Simulation summary

With HSEsol, we obtain for B1 PbS a calculated band gap of 0.62 eV. Measurements on PbS (Fm-3m) find a band gap of 0.41 eV (bulk). With TPSS, we obtain for TiFeCoGa [F-43m] a density of states within about 0.2 eV of the Fermi level of 0.164 states/eV per atom and a mean Fermi velocity of 2.110 10⁵ m/s. Calculations on cubic Cd1 Rh2 [#227] with LDA yield a volume of 15.6 Å³/atom. With LC-ωPBE, we obtain for trigonal Al1 Ga4 N6 Y1 [#156] a calculated smallest direct gap of 8.216 eV.